Simulation summary

Within r2SCAN+rVV10, Na3GeSe3 [P21/c] is found to have an energy offset between the first and second valence bands of 0.10 eV.